{"formula": "T2-MgAl2C2", "sg": "P-3m1", "xc": "HSE06@PBE", "theoretical direct band gap [eV]": 3.811}
{"formula": "monoclinic Ga3As2Sb", "sg": "Cm", "xc": "LAK", "theoretical direct band gap [eV]": 0.292}
{"formula": "NaLaHf2O6", "sg": "P4/mmm", "case": "on the lattice of NaLaTi2O6", "xc": "PBE", "theoretical direct band gap [eV]": 3.762}
{"formula": "rhombohedral Cu3TaTe3Se", "sg": "R3m", "case": "-1.2% biaxial strain in the (10-10) plane", "xc": "r²SCAN0", "theoretical direct band gap [eV]": 3.071}
{"formula": "rhombohedral CdPbSTe", "sg": "R3m", "case": "on the lattice of CdHgSTe", "xc": "LDA", "theoretical direct band gap [eV]": 1.664}
{"formula": "rhombohedral LiInCl4", "sg": "R-3m", "case": "at 6 GPa", "xc": "PBE", "theoretical direct band gap [eV]": 2.619}
{"formula": "MgZn5S4Te2", "sg": "P3m1", "case": "+4.5% biaxial strain in the (0001) plane, other dimensions held", "xc": "PBEsol", "theoretical direct band gap [eV]": 0.266}
{"formula": "orthorhombic SnSiO4", "sg": "Cmmm", "xc": "PBE0@PBE", "theoretical direct band gap [eV]": 4.449}
{"formula": "CuAu-ordered GaInP2", "case": "+2.4% biaxial strain in the (001) plane, other dimensions held", "xc": "LDA", "theoretical direct band gap [eV]": 0.663, "lab value": "unstrained Ga0.5In0.5P (alloy, F-43m): band gap 1.85 eV (direct)"}
{"formula": "trigonal InGaPAs", "sg": "P3m1", "case": "-0.5% biaxial strain in the (11-20) plane", "xc": "PBE0@PBE", "theoretical direct band gap [eV]": 1.750}
{"formula": "hexagonal ZnS", "sg": "P63/mmc", "case": "on the lattice of NiS", "xc": "HSE03", "theoretical direct band gap [eV]": 3.712, "lab value": "unstrained ZnS (sphalerite, F-43m): band gap 3.6 eV (at Γ)"}
{"formula": "rhombohedral BiAlO3", "sg": "R3m", "case": "+1.2% biaxial strain in the (0001) plane", "xc": "LDA", "theoretical direct band gap [eV]": 2.979}
{"formula": "InGa4AlP6", "sg": "R3", "case": "+1% biaxial strain in the (0001) plane", "xc": "PBEsol", "theoretical direct band gap [eV]": 1.089}
{"formula": "orthorhombic AgMg2GaSe4", "sg": "Pmn21", "case": "+3.6% biaxial strain in the (010) plane, other dimensions held", "xc": "LDA", "theoretical direct band gap [eV]": 1.073}
{"formula": "monoclinic CSi2O6", "sg": "C2", "xc": "PBEsol", "theoretical direct band gap [eV]": 6.403}
{"formula": "YLu2ScO6", "sg": "R3", "xc": "optB88-vdW", "theoretical direct band gap [eV]": 4.202}